First-principles data

Compound	Method	Remark	Penetration barrier through the sheet from the most stable site [eV]
one iron atom on free-standing graphene with a double vacancy whose 4 edge atoms are replaced by oxygen	r2SCAN+rVV10	not checked against measurements; a lower path may be missing; assumes that the spin changes freely; a lower state that displaces an atom of the sheet isn't counted	1.46
single Mn atom on freestanding monolayer 1H-MoTe2 with a V_Mo defect	rev-vdW-DF2 on r2SCAN+rVV10 geometries	not checked against measurements; leaving the opening costs more	5.33
one Rh atom on a free-standing octahedral (1T) SnS2 monolayer missing one S atom from its upper face	HSE06+rVV10 on r2SCAN+rVV10 geometries	not checked against measurements	2.22
one Al atom on a suspended graphene membrane with two adjacent carbon atoms missing	r2SCAN+rVV10	not checked against measurements; leaving the opening costs more	3.76
Ru adatom on free-standing 1L 1H-MoTe2 with one top-face Te atom exchanged for O	RPBE on r2SCAN+rVV10 geometries	not checked against measurements; assumes that the spin changes freely	1.50
one Hf atom on a free-standing trigonal-prismatic (1H) MoS2 monolayer missing two adjacent S atoms from its upper face	HSE06+rVV10 on r2SCAN+rVV10 geometries	not checked against measurements; leaving the opening costs more	4.08
one Ru atom on free-standing monolayer 1H-MoSe2 with two neighbouring empty Se columns	r2SCAN+rVV10	not checked against measurements; leaving the opening costs more	1.05
one Ca atom on defect-free freestanding single-layer 1T-SnS2	HSE06+rVV10 on r2SCAN+rVV10 geometries	not checked against measurements	3.19
Au single atom on pristine GaS monolayer, free-standing	rev-vdW-DF2 on r2SCAN+rVV10 geometries	not checked against measurements	1.69
single Hf atom on freestanding pristine monolayer 1H-WSe2	HSE06+rVV10 on r2SCAN+rVV10 geometries	not checked against measurements; the highest hop lies on one face, not in the crossing; assumes that the spin changes freely; a lower state that displaces an atom of the sheet isn't counted	1.87
single Pt atom on freestanding 1H-MoTe2 monolayer with an Te divacancy formed by removing the top and bottom Te atoms of one column	RPBE on r2SCAN+rVV10 geometries	not checked against measurements; leaving the opening costs more	0.97
one Sn atom on free-standing monolayer 1H-WS2 with one W vacancy	r2SCAN+rVV10	not checked against measurements; leaving the opening costs more	2.15
single Au atom on unsupported 1H-phase MoSe2 monolayer with a Mo vacancy and three of the Se atoms bonded to it also missing, cut from the upper face	r2SCAN+rVV10	not checked against measurements; leaving the opening costs more	0.47
single Li atom on freestanding monolayer 1H-MoS2 with a V_Mo defect	r2SCAN+rVV10	not checked against measurements; leaving the opening costs more	0.67
one Zr atom on free-standing monolayer 1T-SnS2 with one S vacancy in the upper face	rev-vdW-DF2 on r2SCAN+rVV10 geometries	not checked against measurements; may not be converged; the highest hop lies on one face, not in the crossing; a lower state that displaces an atom of the sheet isn't counted	2.91
one V atom on free-standing monolayer 1H-NbS2 with two S vacancies, one in each face and as close as they can be	rev-vdW-DF2	not checked against measurements; a lower state that displaces an atom of the sheet isn't counted; a site away from the opening is lower	2.00
one Rh atom on a free-standing trigonal-prismatic (1H) NbS2 monolayer missing one S atom from its upper face	RPBE on rev-vdW-DF2 geometries	not checked against measurements	1.54
one Sb atom on free-standing monolayer 1H-MoSe2 with one Mo vacancy	rev-vdW-DF2 on r2SCAN+rVV10 geometries	not checked against measurements; the top is a crossing of two electronic states; assumes that the spin changes freely; leaving the opening costs more	2.34
one W atom on a free-standing 1H-MoSe2 monolayer with an Se tetravacancy, two adjacent sites vacant in both the top and bottom faces	HSE06+rVV10 on r2SCAN+rVV10 geometries	not checked against measurements; leaving the opening costs more; a lower state that displaces an atom of the sheet isn't counted	1.03
Ir on free-standing pristine 1L 1H-MoS2 under +6% biaxial strain (tensile)	HSE06+rVV10 on r2SCAN+rVV10 geometries	not checked against measurements	1.68
one Ta atom on suspended monolayer 1H-MoS2 where the two S atoms of one column are both exchanged for O	HSE06+rVV10 on r2SCAN+rVV10 geometries	not checked against measurements; a lower state that displaces an atom of the sheet isn't counted	2.73
one Sn atom on defect-free freestanding single-layer 1T-PtSe2	r2SCAN+rVV10	not checked against measurements	2.25
one In atom on defect-free freestanding single-layer 1T-PtSe2	r2SCAN+rVV10	not checked against measurements	2.01
one Sr atom on defect-free freestanding single-layer 1T-SnS2	r2SCAN+rVV10	not checked against measurements	2.84